Computed values

NbPt6Ga (space group P4/mmm) by PET-OMat-S (machine-learned potential) => lowest optical phonon at the zone centre (negative if imaginary) 73.66 cm⁻¹
Ca3ScNP2 (space group Immm) by MACE-MPA-0+D3(BJ) (machine-learned potential) => lowest optical phonon at the zone centre (negative if imaginary) 103.1 cm⁻¹
MoCo5Si4 (space group P4/mmm) by DFT-r2SCAN (remark: doubtful) => lowest optical phonon at the zone centre (negative if imaginary) 75.90 cm⁻¹
MoAl2 (space group P6422, #181) by DFT-HSE06 => lowest optical phonon at the zone centre (negative if imaginary) -159.7 cm⁻¹
ScLaSe3 (space group P21/m, #11) by SevenNet-l3i5 (machine-learned potential) => lowest optical phonon at the zone centre (negative if imaginary) 36.88 cm⁻¹
BaSr2MgBi2O (space group I4mm, #107) by MACE-MPA-0 (machine-learned potential) => lowest optical phonon at the zone centre (negative if imaginary) -87.92 cm⁻¹
Zr5TaSiC3 (space group P3m1) by PET-OMat-S (machine-learned potential) => lowest optical phonon at the zone centre (negative if imaginary) -51.61 cm⁻¹
Mg4CdSnS6 (space group P2/m, #10) by DFT-PBEsol => lowest optical phonon at the zone centre (negative if imaginary) 66.79 cm⁻¹, mean electronic relative permittivity 7.868, long-wavelength refractive index (mean over directions) 2.805
SrMg2Zn2 (space group I4/mmm, #139) by PET-OMat-S (machine-learned potential) => lowest optical phonon at the zone centre (negative if imaginary) 97.63 cm⁻¹
Be2Pb5S5Se2 (space group Cm) by SevenNet-l3i5 (machine-learned potential) => lowest optical phonon at the zone centre (negative if imaginary) 25.76 cm⁻¹
Ta2Mn2FeAl (space group Cmcm, #63) by PET-OMat-S (machine-learned potential) => lowest optical phonon at the zone centre (negative if imaginary) 58.25 cm⁻¹
C7H6N4S (space group P-1, #2), under 1 GPa pressure by PET-OMat-S+D3(BJ) (machine-learned potential) => lowest optical phonon at the zone centre (negative if imaginary) 52.63 cm⁻¹
HfAgZn2 (space group Fm-3m, #225) by N12 => lowest optical phonon at the zone centre (negative if imaginary) 119.8 cm⁻¹, reflectance at 589 nm 48.77 %, refractive index at 589 nm 2.953, extinction coefficient at 589 nm 2.726, refractive index at 193 nm 1.645, extinction coefficient at 193 nm 2.364
Ba3Ga3Si2SbO14 (space group P321, #150) by MACE-MPA-0+D3(BJ) (machine-learned potential) => lowest optical phonon at the zone centre (negative if imaginary) 75.70 cm⁻¹
RuCo2AlC (space group P4/mmm) by DFT-PBEsol => lowest optical phonon at the zone centre (negative if imaginary) 155.2 cm⁻¹
In4Hf2SiO12 (space group P1, #1) by PET-MAD-S 1.6 (machine-learned potential) => lowest optical phonon at the zone centre (negative if imaginary) 92.10 cm⁻¹
C9H6FeO8 (space group P-1, #2), under 1 GPa pressure by r2SCAN+D3(BJ) => lowest optical phonon at the zone centre (negative if imaginary) 40.05 cm⁻¹
Ti5Zn3 (space group Cmmm, #65) by PET-OMAD-S (machine-learned potential) => lowest optical phonon at the zone centre (negative if imaginary) 78.66 cm⁻¹
Ag2CuAl2 (space group I4mm) by DFT-PBEsol => lowest optical phonon at the zone centre (negative if imaginary) 112.2 cm⁻¹
TiCuPtAl (space group F-43m, #216) by DFT-HSE06 => lowest optical phonon at the zone centre (negative if imaginary) 100.1 cm⁻¹
MgZrPdCd (space group F-43m, #216) by PET-OMat-S (machine-learned potential) => lowest optical phonon at the zone centre (negative if imaginary) 81.54 cm⁻¹
Ti3MoGa2 (space group Cmmm, #65) by SevenNet-l3i5 (machine-learned potential) => lowest optical phonon at the zone centre (negative if imaginary) 52.58 cm⁻¹
HfW2S8 (space group P-3m1, #164) by vdW-DF2 => lowest optical phonon at the zone centre (negative if imaginary) -41.82 cm⁻¹
Co2PtFe4 (space group I4mm) by SevenNet-l3i5 (machine-learned potential) => lowest optical phonon at the zone centre (negative if imaginary) 49.79 cm⁻¹